Compound & Case & Theory & Remark & Result \\
\hline
isolated Sb adatom at the A step of stepped Ag(111) (square microfacet) & - & PBEsol & not checked against measurements & atomic adsorption energy at the ascending step edge, relative to the free atom (negative if bound) -3.915 eV \\
interstitial O near the interface of amorphous ZrO2 on amorphous Al2O3 & 5.3 Å into the amorphous ZrO2 from interface 1, bonded to 3 Zr at charge +2, bonded to 3 Zr at charge -2 & HSE06 & one site in one model; its depth differs with its charge & net spin moment of the cell at charge +1 1 μB; O–O bond length, the shortest bond of the O atom, in charge state +1 1.312 angstrom; IAO atomic charge of O for the defect in charge state +1 -0.12 e; largest atomic Hirshfeld spin population, on O, charge state +1 0.63 μB \\
boron nitride & B primary knock-on atom (PKA), hexagonal BN structure, bonded to 3 N, 192-atom cell at 0 K, at r2SCAN+rVV10's lattice, kicked along [0.37 -1 0.63 0.62], 58° from pointing at a bonded neighbour, on a line that passes 0.6 Å from the N atom 4.1 Å ahead, one trajectory after a recoil of 39.1 eV & r2SCAN molecular dynamics & - & recoil atom displacement after 257.9 fs 5.54 angstrom \\
amorphous mixed oxide of indium, gallium and zinc in the atomic proportions 1:2:1 & In atom (bonded to 6 O at 2.08 to 2.48 Å), defect-free, quenched sample 6 & r2SCAN & such values missed their lab check, which had only other elements; a learned potential made the glass & indium-115 quadrupolar coupling C_Q -248 MHz; η (EFG) 0.54 \\
isolated Ir adatom at the A step of stepped Ni(111) (square microfacet) & - & RPBE & the same calculation in r2SCAN+rVV10 missed its lab check on barriers & upper-terrace diffusion barrier (hopping) 0.041 eV; activation energy for adatom hopping along the foot of the step 0.626 eV; step-edge crossing barrier for a downward hop, referenced to the adatom at the upper edge 0.859 eV; Ehrlich–Schwöbel barrier via hopping (saddle-point energy at the step minus that on the terrace) 0.651 eV; E_a for step descent by exchange (initial state at the upper step edge) 0.050 eV; E_ES (exchange), descent saddle relative to terrace saddle -0.158 eV \\
InF3(01-12) surface & ligand transfer F* + SiCl3(CH3) → Cl* + SiFCl2(CH3), which hands Cl to a top In atom (originally bonded to 6 F), 1.17 nm² cell & HSE06-D3(BJ)//r2SCAN+rVV10 & not checked against measurements & E_ads before reaction (negative = bound) -0.53 eV; ΔE_rxn (separated reactants → separated products) -0.86 eV; energy of the adsorbed products relative to the separated reactants, before desorption -1.16 eV; E_des of the gaseous product 0.30 eV \\
gaseous YCp2(SiH3) & name: bis(cyclopentadienyl)(silyl)yttrium & binary-encounter-Bethe (BEB) theory on Hartree-Fock orbitals with an ωB97M-V threshold & not checked against measurements & ⟨σ_ion v⟩ for Maxwellian electrons at kT_e = 2 eV 1.8e-15 m³/s; ⟨σ_ion v⟩ for Maxwellian electrons at kT_e = 3 eV 1.1e-14 m³/s; ⟨σ_ion v⟩ for Maxwellian electrons at kT_e = 5 eV 5.4e-14 m³/s; ⟨σ_ion v⟩ for Maxwellian electrons at kT_e = 10 eV 2.4e-13 m³/s \\
monoclinic HfO2, space group P21/c, with Al on 3.12% and P on 3.12% of cation sites & stress-free, one quasi-random Hf30AlPO64 cell & HSE06 on r2SCAN+rVV10 geometries & not checked against measurements & calculated bandgap energy (counting any defect levels) 5.75 eV \\
gas-phase proton-transfer ligand exchange between RuOF4 and CH3CH(CH3)OH forming RuO(CH3CH(CH3)O)F3 + HF & - & ωB97M-V//ωB97X-D3(BJ) & - & κ_Eck at 100 °C for the highest-lying TS 1; κ_Eck at 200 °C for the highest-lying TS 1; κ_Eck at 300 °C for the highest-lying TS 1; κ_Eck at 400 °C for the highest-lying TS 1 \\
amorphous Si40O70 (SiOₓ, x = 1.75) & reaction Si-Si + HCl → Si-Cl + H-Si of one molecule with one Si-Si bond, at one 2.34 Å bond picked as typical, with the attacked Si bonded to 3 O and 1 Si, and the leaving Si to 3 O and 1 Si at angles of 102°, 115° and 120° to the bond & r2SCAN on r2SCAN+rVV10 geometries & barely checked against measurements; the glass is a bond-switching model; other bonds change too; probably about 0.2 eV too low, to judge by coupled cluster on molecules; the highest of 2 saddles & transition-state energy relative to the gas-phase molecule and pristine glass 1.61 eV; reaction barrier measured from the molecule's most stable state beside the bond 1.58 eV \\
Si on Ga's site with added H near the interface of Si3N4 on the polar faces of GaN & 3.3 Å into the GaN from interface 1, the Ga face, (0001), of GaN against Si3N4 & HSE06 & one site in one model; shallow levels aren't counted; the passivant doesn't stay bonded at the defect; its depth differs with its charge & stable charge state q at E_F = E_V (GaN) 2 e; stable charge state for the Fermi level at the GaN conduction band minimum 0.00 e \\
amorphous mixed oxide of indium, gallium and zinc in the atomic proportions 2:1:1 & In atom (with a share of the trapped electrons; neighbours O at 2.07, 2.12, 2.17, 2.22 and 2.46 Å; nearest metal In at 2.82 Å; 2.6 Å from the defect) at an O vacancy (charge 0; the missing O was bonded to 2 In, 1 Ga and 1 Zn; nearest metals Ga at 2.2 Å, Zn at 2.2 Å, In at 2.3 Å, In at 2.6 Å and In at 3.0 Å) & LAK on r2SCAN geometries & such values missed their lab check, which had only other elements; a learned potential made the glass; includes a lasting rearrangement of the glass & indium-115 quadrupolar coupling C_Q 274 MHz; η (EFG) 0.83 \\